Computed values

When ordered Cd₀.₃₇₅Hg₀.₁₂₅Mg₀.₅S₀.₂₅Se₀.₇₅ (Cm) is calculated with WC (remark: doubtful: it includes the strain energy of another functional's geometry), the mixing energy relative to Cd₂Mg₂SSe₃ and Hg₂Mg₂SSe₃ in the P3m1 structure is -1.276 meV per atom.